Computed values

We ran r2SCAN+rVV10//rev-vdW-DF2 on CH2OH/Ru(0001) (methylcyclopentadienyl precoverage 1.9 nm⁻²) (1.59 nm² cell) (remark: the same calculation in rev-vdW-DF2 missed its lab check on clean surfaces; the clean surface's cell may differ in width) and found that its shift in adsorption energy vs. the clean surface (positive if weaker) is 0.13 eV.
When H2O2 adsorbed at Ir(111) with 2.5 nm⁻² of pre-adsorbed Me-amd (1.61 nm² cell, Me-amd: N,N'-dimethylacetamidinate) is calculated with optB88-vdW//rev-vdW-DF2 (remark: the same calculation in rev-vdW-DF2 missed its lab check on clean surfaces; the clean surface's cell may differ in width; it binds differently on the clean surface), the shift in adsorption energy vs. the clean surface (positive if weaker) is -0.29 eV.
When OH(ads) on Rh(111) with an initial acetylacetonate coverage of 1.3 per nm² (1.57 nm² cell, acac: acetylacetonate) is calculated with r2SCAN+rVV10//rev-vdW-DF2 (remark: the same calculation in rev-vdW-DF2 missed its lab check on clean surfaces; the slab's lower magnetic state isn't used; the clean surface's cell may differ in width), the shift in adsorption energy vs. the clean surface (positive if weaker) is -0.09 eV.